A free-standing 0.42 nm diameter [0001] nanowire of Ni2Al3 (space group P-3m1) (5 atoms per repeat, as Al3Ni2) was studied in r2SCAN (remark: this method missed its lab check on elements' work functions; magnetic here, unlike the bulk, perhaps spuriously), where its work function Φ equals 4.12 eV.
Mo2C (space group Pbcn) (ζ-Fe2N-type structure, axes a < c < b, in tension along [010], other stresses relaxed) was studied in PBEsol (remark: past the first instability in r2SCAN), where its σ$_{true}$ (tension, ε = 42.5%) equals 37.5 GPa.
Within HSE06-D3(BJ)//r²SCAN+rVV10, the etch step *Zn + *SH + HI(g) → *Zn-I + H2S(g) (HI turning SH into H2S) on zinc-blende ZnS(110) with one H$_{2}$S per top Zn, two thirds intact and one third split into SH and H (1.22 nm² slab cell) (remark: not checked against measurements) is found to have an energy of reaction between the separated reactants and the separated products of -0.79 eV, a minimum ΔE$_{rxn}$ over the sites sampled (separated reactants → separated products) of -0.81 eV and an E(adsorbed products) − E(separated reactants) of -0.32 eV.
Within optB88-vdW//rev-vdW-DF2, the step in which adsorbed Ir(CH$_{2}$CHCH$_{2}$)$_{3}$ and adsorbed H react to give adsorbed Ir(CH$_{2}$CHCH$_{2}$)$_{2}$ and adsorbed CH$_{3}$CHCH$_{2}$ on Ir(100) (remark: the same calculation in rev-vdW-DF2 missed its lab check; only an estimate, as no saddle converged) is found to have an E$_{act}$ vs. separately adsorbed reactants of 0.32 eV.
Within r²SCAN+rVV10, polar orthorhombic HfO$_{2}$ (space group 29) with cation-site Ca at 6.25% and compensating O vacancies on 3.12% of the O sublattice (epitaxially strained to the (001) plane of the polar phase at 0% biaxial strain, in its own lowest-energy orientation, single Hf$_{30}$Ca$_{2}$O$_{62}$ SQS) is found to have a mean q$_{B}$(Ca) of 1.58 e, a mean q$_{B}$(Hf) of 2.72 e and a mean q$_{B}$(O) of -1.37 e.
a pseudomorphically strained V thin film on an adsorbate-free cubic TaN(100) substrate was studied in RPBE (remark: the same calculation in r2SCAN+rVV10 missed its lab check on wetting; includes a change of the substrate itself; a soft, vacancy-free slab, unlike the real crystal), where its per-atom energy of added monolayer 3 with the unstrained bulk metal as zero equals -0.14 eV.
Within rev-vdW-DF2, gaseous Mn(C5H4I)(CO)3 (C5H4I has SMILES Ic1cc[cH-]c1) (corresponding to the crystal of space group P212121 with a primitive cell of 4 formula units) is found to have a dipole moment of 3.98 D, a lowest ω$_{harm}$ of 8 cm⁻¹ and a mean Mn–C bond distance of 2.007 Å.
A pair made of Al-site Y and Al-site B in wurtzite AlN (charge 0, Cs symmetry, local vibrational mode: the 2nd highest of 3) was studied in r2SCAN (remark: may lie within the host's longitudinal optical band), where its kinetic energy distribution (KED) fraction for the B atom in the defect equals 0.50, its kinetic energy distribution (KED) fraction for the more strongly contributing of 2 N atoms located 1.55 Å from the defect B equals 0.09, its kinetic energy distribution (KED) fraction for the more weakly contributing of 2 N atoms located 1.55 Å from the defect B equals 0.08, its mode kinetic energy fraction on N at 1.47 Å from the defect's B equals 0.06 and its angle between the c axis and the displacement of the defect B atom equals 89 deg.
A pair made of a Ga substitutional and an Al substitutional in diamond cubic Si (spin state with total moment 1 μB for defect charge -1 and 0 μB for defect charge -2) was studied in HISS (remark: the pair isn't bound at some charges; such barriers missed their lab check, and real ones can be far lower), where its ΔE$_{b}$ for electron capture, q = -1 (classical, from potential energy curves along the configuration coordinate) equals 0.00 eV, its Marcus activation energy for electron capture by the defect in charge state -1 equals 0.00 eV and its nonradiative hole capture barrier in the Marcus approximation, charge state -2 before capture equals 0.92 eV.
Within LC-ωPBE-D3(BJ)/SMD//B3LYP-D4, the aqueous Zr(OH)F$_{2}$-OZr(OH)$_{3}$ + F⁻ reaction (Zr–O cleavage, ZrO$_{2}$ cluster model) (1 M etchant, 3 extra explicit solvent waters, competing path to the lowest found, bond from metal to incoming group forms first) (remark: this method missed its lab check; the metal has fewer neighbors than in many solids, so may react far more easily than its film; the metal may hold too few waters; ωB97M-V's barriers on metals are below measured ones; forms with a further bridge, which can be much lower, were left out) is found to have a Gibbs free energy barrier at 25 °C (largest rise from the reactants or any preceding minimum) of 66.4 kJ/mol.
An O atom (bonded to 2 In and 2 Zn; 3.23 Å from the defect) at an O vacancy (charge +2; the missing O was bonded to 2 In and 2 Zn; nearest metals Zn at 2.1 Å, Zn at 2.5 Å, In at 2.5 Å, Zn at 2.9 Å and In at 2.9 Å) in amorphous In-Zn oxide (In:Zn = 1:3) was studied in HSE06 on r²SCAN geometries (remark: such values missed their lab check; a learned potential made the glass; includes a lasting rearrangement of the glass), where its nuclear quadrupole coupling constant C_Q of ¹⁷O equals 1.45 MHz.
Mg diffusion along the coincidence interface of Cu(111) with Ru(0001) (13:12 surface unit cells, twist angle 16.1°, in-plane strain in Ru of -2.7% and -2.7%) was studied in PBEsol (remark: the same calculation in r2SCAN missed its lab check; an idealized interface), where its energy of substitutional Mg relative to the lowest-energy Mg configuration there equals 0.00 eV and its energy of the Mg–vacancy complex on Cu sites above the most stable Mg configuration there equals 0.74 eV.
The band of the rock of CH2 bonded to two Mo and N (mixed with the twist of CH2 bonded to two Mo and N; one mode per cell) at the reacting site after the step NMe2* → MeN=CH2* + H* (earlier: NMe2 is adsorbed alone) on clean Mo(110) (1.1 nm² per periodic cell) was studied in rev-vdW-DF2 (remark: such values missed their lab check in r2SCAN+rVV10; the product may have lower forms), where its band position (harmonic approximation) equals 585 cm⁻¹.
Within HSE06-D3(BJ)//r²SCAN+rVV10, the ligand transfer F* + SiCl2(CH3)2 → Cl* + SiFCl(CH3)2, which hands Cl to a top Al atom (originally bonded to 5 F) on α-AlF3(01-12) at its fivefold site (1.92 nm² cell) (remark: not checked against measurements) is found to have a ΔE of the deepest bound state found vs. the separated reactants of -1.62 eV.
a single Ru adatom at a close-packed step of Pt(100) was studied in transition-state theory on RPBE with r²SCAN+rVV10's prefactor (remark: the same calculation in r2SCAN+rVV10 missed its lab check on barriers; the prefactor is assumed, and may be tenfold off), where its rate constant k(25 °C) per path for descent of the step by the exchange mechanism equals 130000 s⁻¹, its rate constant k(100 °C) per path for descent of the step by the exchange mechanism equals 3.9e+06 s⁻¹, its rate constant k(250 °C) per path for descent of the step by the exchange mechanism equals 1.9e+08 s⁻¹ and its rate constant k(400 °C) per path for descent of the step by the exchange mechanism equals 1.7e+09 s⁻¹.
Within ωB97X-D3(BJ), the reactant complex (RC) for the ligand-exchange reaction Ga(C$_{2}$H$_{5}$)(CH$_{3}$)$_{2}$ + Zn(C$_{2}$H$_{5}$)$_{2}$ → Ga(C$_{2}$H$_{5}$)$_{2}$(CH$_{3}$) + Zn(C$_{2}$H$_{5}$)(CH$_{3}$) in the gas phase (spin singlet) is found to have a r_Zn–C (bond formed during the reaction) of 2.84 Å and a MBO(Zn–C) for the bond formed during the reaction of 0.08.